Calculated properties

Ag2CoSn [Pm] (ferromagnetically ordered) was studied in WC, where its net magnetic moment equals 0.35 μB/atom.
A 2D sheet of GeSe was studied in DFT (PBEsol) (remark: doubtful), where its mean electron effective mass equals 0.12 m_e.
AlSb [Pmmn] was studied in DFT (PBEsol), where its density of states within about 0.2 eV of the Fermi level equals 0.479 states/eV per atom and its mean Fermi velocity equals 7.323 10⁵ m/s.
Within DFT-LDA, orthorhombic CsSnBr3 is found to have a hole mass (harmonic mean over directions) of 1.002 m_e.
Within r2SCAN meta-GGA, NbWTi2O8 [Immm] (+4.5% axial strain in the [100] direction) is found to have a longest distance from Ti to its first shell of neighbours of 2.007 Å and a mean transverse strain of -1.437 %.
SnSe2 [Ibam] was studied in PBE+D3 (remark: doubtful), where its hole mass (harmonic mean over directions) equals 0.562 m_e.
Within DFT (PBEsol), NbMnB4 [Pmmm] (+1.5% axial strain in the [010] direction) is found to have a density of states within about 0.4 eV of the Fermi level of 0.404 states/eV per atom, a largest spin moment on one atom of 1.966 μB, an energy relative to the unstrained cell of 2.269 meV/atom and a uniaxial stress, positive in tension of 5.739 GPa.
L12-ordered CoPd3 was studied in BLYP, where its net magnetic moment equals 0.77 μB/atom. In the lab, CoPd3 (phase not stated) shows a saturation moment per atom of 0.84 μB.